Formula; System; Functional; Remark; Result
N on C's site with added H near the interface of nitrided SiO2 on the polar faces of 4H-SiC; 1.4 Å into the 4H-SiC from interface 1, the Si face, (0001), of 4H-SiC against nitrided SiO2; HISS; "one site in one model; not checked against measurements"; "binding energy (positive if bound) relative to a free H atom (charge 0 before and after) 2.43 eV; binding energy (positive if bound) relative to a free H atom (charge -1 before and after) 2.21 eV; binding energy (positive if bound) relative to a free H atom (Fermi level at the CBM of 4H-SiC) 2.21 eV"
an O vacancy with added H near the interface of amorphous HfO2 on amorphous SiO2; 2.7 Å into the amorphous HfO2 from interface 1; HISS; "one site in one model; not checked against measurements"; "binding energy (positive if bound) relative to a free H atom (charge +1 before and after) 3.66 eV; binding energy (positive if bound) relative to a free H atom (charge 0 before and after) 2.92 eV"
V_O with added H near the a-Al2O3/a-InGaZnO4 interface; 6.6 Å into the amorphous InGaZnO4 from interface 2; r²SCAN; "one site in one model; a lower structure may be missing; the passivant doesn't stay bonded at the defect; includes a wider rearrangement of the stack; its depth differs with its charge; not checked against measurements"; binding energy (positive if bound) relative to a free H atom (charge +2 before and after) 1.92 eV
C on Ga's site with added H near the interface of Si3N4 on the polar faces of GaN; 3.7 Å into the GaN from interface 1, the Ga face, (0001), of GaN against Si3N4; r²SCAN; "one site in one model; the passivant doesn't stay bonded at the defect; not checked against measurements"; "binding energy (positive if bound) relative to a free H atom (charge +2 before and after) 4.23 eV; binding energy (positive if bound) relative to a free H atom (charge +1 before and after) 2.96 eV; binding energy (positive if bound) relative to a free H atom (Fermi level at the VBM of GaN) 4.23 eV; binding energy (positive if bound) relative to a free H atom (Fermi level at mid-gap of GaN) 3.37 eV"